crystal & case & method & remark & result \\
\hline
adsorbed niobium cluster of 3 atoms on the clean Ti-terminated TiN(111) surface & lowest-energy structure found, unreacted with the surface & RPBE & the same calculation in r2SCAN+rVV10 missed its lab check; the program warned about an electronic state; the slab's magnetism may be an artefact & binding energy per atom relative to isolated adatoms (positive = bound) 0.63 eV; dissociation energy for loss of one atom as an isolated adatom 0.74 eV; energy per atom above the bulk-metal reference 0.75 eV; average binding energy per atom of the supported cluster, free-atom reference (positive = bound) 5.64 eV \\
Bi_2 on Si(111):CH3, one CH3 per outermost Si atom & lowest-energy structure found, unreacted with the surface & r²SCAN+rVV10 & this method missed its lab check & binding energy per atom relative to isolated adatoms (positive = bound) 1.10 eV; dissociation energy for loss of one atom as an isolated adatom 2.19 eV; average binding energy per atom of the supported cluster, free-atom reference (positive = bound) 1.26 eV \\